DFT results

| compound | theory | log10 of the forward rate constant in s⁻¹ (200 °C) | log10 of the forward rate constant in s⁻¹ (300 °C) | log10 of the forward rate constant in s⁻¹ (400 °C) | log10 of the backward rate constant in s⁻¹ (300 °C, per site at unit coverages) |
|---|---|---|---|---|---|
| surface decomposition of SiClF2* to SiF2* + Cl* on the Si termination of NiSi2(111) | harmonic transition-state theory on RPBE//rev-vdW-DF2 | 1.9 | 3.7 | 5.0 | 5.3 |